DFT results

When tetragonal Cu2InF8 (space group I422, No. 97) is calculated with DFT-r2SCAN, the colour CIELAB (L*) is 35, the colour CIELAB (a*) is -2, the colour CIELAB (b*) is -1 and the colour CIELAB (C*) is 2.